Calculated properties

At the LDA level, SnZrTe4 [P-3m1] (remark: doubtful: it includes the strain energy of another functional's geometry) shows a formation energy of -0.46 eV/atom.